First-principles data

[MACE-MPA-0 (machine-learned potential)] NiF3 (Pm-3m): B0 = 50 GPa
[AM05] Rb2NbCl6 (Fm-3m), on the lattice of Rb2NbBr6: B0 = 4 GPa
[PET-OMat-S (machine-learned potential)] ordered Cd0.5Mg0.5Se0.875Te0.125 (Pmm2): B0 = 43 GPa
[PET-OMAD-S+D3(BJ) (machine-learned potential)] Ga2PN (Pmc2_1): B0 = 123 GPa
[rev-vdW-DF2] Si2Te3 (P-31m): B0 = 32 GPa
[PET-OMat-S (machine-learned potential)] Fe2Pd2Ni3 (C2/m): B0 = 145 GPa
[PET-MAD-S 1.6 (machine-learned potential)] NaBi2S3F (P2_1/m): B0 = 37 GPa
[GGA-PBEsol] Nb2MoGe2 (P4/mbm): B0 = 202 GPa
[MACE-MPA-0 (machine-learned potential)] Zn2P2O7 (P2_1/c): B0 = 102 GPa
[MACE-MPA-0 (machine-learned potential)] CsNaTlBi (R3m): B0 = 11 GPa
[GGA-PBEsol] Pb2FeH6 (Fm-3m): B0 = 58 GPa
[MACE-MPA-0 (machine-learned potential)] CoPd2Ni9 (P4/mmm): B0 = 203 GPa